Simulation summary

Crystal  Space group  Case  Method  Ballistic conductance per unit area across the (111) plane [×10¹⁵ S/m²]
CoWB  Pnma  after r2SCAN structural relaxation, unit cell with b < a < c  LAK  0.219